Calculated properties

r2SCAN run on Si(100)-(2×1), with one Cl on each dimer atom, one impact of a neutral 5 eV H atom, incident along the normal, aimed at a point 0.1 Å from the highest Si atom, on a line that passes 0.75 Å from Cl 1.9 Å above the top and 0.10 Å from Si at the top, slab at 0 K, at the moment of the greatest force on the projectile (remark: not checked against measurements; one trajectory, not a mean) finished: potential energy (relative to the slab at rest and the projectile far away) = 3.98 eV
r²SCAN+rVV10 on r²SCAN geometries run on rearranged form of amorphous Si3N4 with NH2 and NH, one impact of a neutral 5 eV H atom, incident along the normal, aimed at a point 0.1 Å from the highest Si atom, on a line that passes 0.60 Å from H 0.7 Å above the top and 0.66 Å from N at the top, slab at 0 K, at the moment of the greatest force on the projectile (remark: not checked against measurements; one trajectory, not a mean; a learned potential made the glass) finished: potential energy (relative to the slab at rest and the projectile far away) = 2.12 eV
RPBE on r²SCAN geometries run on fluorinated (-111) facet of m-HfO2 carrying 18.3 F per nm², one impact of a neutral 50 eV Xe atom, normal incidence at 0 K, aimed 0.1 Å off the highest Hf, the path missing an F 1.8 Å above the top by 0.54 Å and a top-level Hf by 0.10 Å, when the force on the projectile is largest (remark: not checked against measurements; one trajectory, not a mean) finished: potential energy (relative to the slab at rest and the projectile far away) = 20.36 eV
PBEsol on r²SCAN geometries run on bare Mo(110), one impact of a neutral 25 eV Xe atom, incident along the normal, on a line that passes 0.87 Å from Mo at the top and 0.84 Å from Mo 2.1 Å below the top, slab at 0 K, at the moment of the greatest force on the projectile (remark: not checked against measurements; one trajectory, not a mean) finished: potential energy (relative to the slab at rest and the projectile far away) = 9.28 eV
PBEsol on r²SCAN geometries run on unsupported ML h-BN, one impact of a neutral 25 eV H atom, incident along the normal, aimed at a point 0.1 Å from the highest B atom, on a line that passes 0.10 Å from B at the top and 1.38 Å from N at the top, slab at 0 K, at the moment of the greatest force on the projectile (remark: not checked against measurements; one trajectory, not a mean) finished: potential energy (relative to the slab at rest and the projectile far away) = 22.48 eV
r²SCAN+rVV10 on r²SCAN geometries run on a-SiO2 with F (reconstructed), one impact of a neutral 25 eV F atom, impacting along the normal, in-plane distances 0.56 Å from F (1.4 Å below the top) and 0.92 Å from Si (2.3 Å below the top), at 0 K, when the force on the projectile peaks (remark: not checked against measurements; one trajectory, not a mean; a learned potential made the glass) finished: potential energy (relative to the slab at rest and the projectile far away) = 10.28 eV
r2SCAN run on 1L-WSe2, one impact of a neutral 25 eV Ar atom, incident along the normal, aimed at a point 0.1 Å from the highest W atom, on a line that passes 1.84 Å from Se at the top and 1.87 Å from Se at the top, slab at 0 K, at the moment of the greatest force on the projectile (remark: not checked against measurements; one trajectory, not a mean) finished: potential energy (relative to the slab at rest and the projectile far away) = 17.21 eV